DFT results

We ran r2SCAN+rVV10 on BiSr2SbO6 (R-3, no. 148) (remark: doubtful: it includes the strain energy of another functional's geometry) and found that its energy relative to the composition-weighted average of SrBiO3 and SrSbO3 in their R-3 forms is -148.5 meV per atom.